{"compound": "InBr", "space_group": "Cmcm", "system": "neutral Li interstitial, 24-atom cell", "method": "GGA-PBEsol", "greatest distance moved by any host atom [angstrom]": 0.364}
{"compound": "monoclinic Cu2SiSe3 (010)", "space_group": "Cc", "system": "slab thickness = 17.4 Å", "method": "r2SCAN meta-GGA", "EA [eV]": 4.66}